formula & system & functional & remark & O 1s binding energy shift without final-state effects, relative to the O average in the defect-free film [eV] & O 1s binding energy shift without final-state effects, relative to the same atom in the absence of the defect [eV] \\
\hline
InGaZnO$_4$ (amorphous, low density, 4.75 g/cm³) & O atom (bonded to 2 In and 1 Zn; 2.99 Å from the defect) at an O vacancy holding one H (charge -1; as H on metal; the missing O was bonded to 2 In and 1 Ga; nearest metals Ga at 1.8 Å, In at 2.2 Å, Zn at 2.7 Å, Ga at 3.0 Å and In at 3.2 Å) & r²SCAN & not checked against measurements; a learned potential made the glass; it may ionize in a larger cell; metals trap two of the electrons, and in HSE06 such forms are almost never as stable as charge +1; without the cell's charged background, about 0.2 eV higher per unit of positive charge; with the core hole its sign may differ & -0.51 & 0.07 \\